| Formula | System | Theory | Remark | Areal binding energy per interlayer interface [meV/Å^2] |
|---|---|---|---|---|
| 3L WS₂ (AbA CaC AbA) | stacking order: bottom → top, anions: uppercase | rev-vdW-DF2 | not checked against measurements; this method probably binds layers somewhat too strongly | 22.43 |